Computed values

Sr3ZnO [Pm-3m] by DFT (r2SCAN) → bulk modulus 37 GPa